According to DFT-PBE, ordered GaP₀.₂₅As₀.₂₅Sb₀.₅ [Pm] (uniaxially strained by +2.4% along [100]) has a ΔE vs. the undeformed cell of 2.955 meV/atom and an applied uniaxial stress (σ > 0 for tension) of 1.607 GPa.
At the MEAM (force field) level, MnCoNi₆ [P4/mmm] (uniaxially strained by -1% along [001]) shows a ΔE vs. the undeformed cell of 0.476 meV/atom and an applied uniaxial stress (σ > 0 for tension) of -1.383 GPa.
At the GFN1-xTB (tight binding) level, osbornite (TiN) (-1% (001) biaxial strain) shows a ΔE vs. the undeformed cell of 1.956 meV/atom and a mean in-plane normal stress in the tension-positive convention of -4.084 GPa.
At the Tersoff (force field) level, zincblende BeO (-0.8% (111) biaxial strain) shows a ΔE vs. the undeformed cell of 1.644 meV/atom and a mean in-plane normal stress in the tension-positive convention of -4.500 GPa.
According to DFT (r2SCAN), InGaSeTe [Fmmm] (+1.5% biaxial strain in the (001) plane) has a ΔE vs. the undeformed cell of 2.136 meV/atom and a mean in-plane normal stress in the tension-positive convention of 0.836 GPa.
According to Stillinger-Weber (force field), Cd₅ZnSSe₅ [Pm] (uniaxially strained by +3.6% along [010]) has a ΔE vs. the undeformed cell of 8.697 meV/atom and an applied uniaxial stress (σ > 0 for tension) of 2.945 GPa.
According to DFT-PBEsol, Zr6CoAl2 [P-62m] (+1.5% uniaxial strain along [11-20]) has a ΔE vs. the undeformed cell of 2.055 meV/atom and an applied uniaxial stress (σ > 0 for tension) of 2.253 GPa.
At the Stillinger-Weber (force field) level, a 2D sheet of ordered W₀.₅Mo₀.₅Se₂ (uniaxial strain εyy = +1.5%, y in-plane and ⊥ shortest lattice vector) shows a ΔE vs. the undeformed cell of 2.479 meV/atom and a 2D uniaxial stress σ (positive in tension) of 1.679 N/m.
According to Stillinger-Weber (force field), Zn₇S₄Se₃ [R3m] ((0001) plane strained biaxially by +2.4%, remaining dimensions unchanged) has a ΔE vs. the undeformed cell of 13.63 meV/atom and a mean in-plane normal stress in the tension-positive convention of 4.149 GPa.
At the DFT (r2SCAN) level, Li6O2ClBr [P4/mmm] (-1% biaxial strain in the (001) plane) shows a ΔE vs. the undeformed cell of 0.828 meV/atom and a mean in-plane normal stress in the tension-positive convention of -1.134 GPa.
At the SevenNet-0 (machine-learned potential) level, Fe [I4/mmm] (uniaxially strained by +0.8% along [100]) (remark: doubtful) shows a ΔE vs. the undeformed cell of 0.123 meV/atom and an applied uniaxial stress (σ > 0 for tension) of 0.445 GPa.
At the PET-OMAD-S (machine-learned potential) level, BaPO₃ [P2₁/c] (uniaxially strained by -1.5% along [100]) shows a ΔE vs. the undeformed cell of 0.431 meV/atom and an applied uniaxial stress (σ > 0 for tension) of -0.511 GPa.
According to DFT (r2SCAN), NdRh₃C [Pm3̄m] (-0.75% (001) biaxial strain) has a ΔE vs. the undeformed cell of 1.563 meV/atom and a mean in-plane normal stress in the tension-positive convention of -2.137 GPa.
According to PET-OMat-S (machine-learned potential), YScN₂ [P4/mmm] (uniaxially strained by -3% along [100]) has a ΔE vs. the undeformed cell of 12.35 meV/atom and an applied uniaxial stress (σ > 0 for tension) of -10.12 GPa.
According to MACE-MPA-0 (machine-learned potential), NbVO₄ [Cmmm] (uniaxial ε_[001] = +2.25%, ε⊥ = 0) has a ΔE vs. the undeformed cell of 6.480 meV/atom and an applied uniaxial stress (σ > 0 for tension) of 7.796 GPa.
According to DFT-PBE, Al₆PAs₃Sb₂ [P3m1] (+1.6% (101̄0) biaxial strain) has a ΔE vs. the undeformed cell of 5.021 meV/atom and a mean in-plane normal stress in the tension-positive convention of 1.989 GPa.
According to DFT-PBE, Ba₂SI₂ [Ibam] (uniaxial ε_[010] = +3%, ε⊥ = 0) has a ΔE vs. the undeformed cell of 4.490 meV/atom and an applied uniaxial stress (σ > 0 for tension) of 1.012 GPa.
At the PET-OMat-S (machine-learned potential) level, PbPdCo₂O₄ [P2/m] (uniaxially strained by +0.75% along [010]) shows a ΔE vs. the undeformed cell of 0.432 meV/atom and an applied uniaxial stress (σ > 0 for tension) of 1.645 GPa.
At the DFT-PBEsol level, double perovskite LiSr₂ReO₆ [Fm3̄m] (uniaxially strained by +3% along [111]) shows a ΔE vs. the undeformed cell of 5.354 meV/atom and an applied uniaxial stress (σ > 0 for tension) of 4.720 GPa.
At the Stillinger-Weber (force field) level, Cd₃SSeTe [P3m1] (-3% (112̄0) biaxial strain) shows a ΔE vs. the undeformed cell of 16.57 meV/atom and a mean in-plane normal stress in the tension-positive convention of -3.166 GPa.
At the MACE-MPA-0 (machine-learned potential) level, α-NiS [P63/mmc] (+3.6% biaxial strain in the (0001) plane) shows a ΔE vs. the undeformed cell of 20.57 meV/atom and a mean in-plane normal stress in the tension-positive convention of 6.583 GPa.
According to PET-OMat-S (machine-learned potential), In2PSb [P-4m2] (+2.4% shear strain between [100] and [001]) has a ΔE vs. the undeformed cell of 1.801 meV/atom and a shear stress of 0.742 GPa.
According to DFT-PBEsol, Ti₂TaVC₄ [C2/m] ((001) plane strained biaxially by -4.5%, remaining dimensions unchanged) (remark: doubtful) has a ΔE vs. the undeformed cell of 109.0 meV/atom.
According to GFN1-xTB (tight binding), Ga₅AlAs₆ [Cm] (uniaxially strained by +1.6% along [001]) has a ΔE vs. the undeformed cell of 1.395 meV/atom and an applied uniaxial stress (σ > 0 for tension) of 1.207 GPa.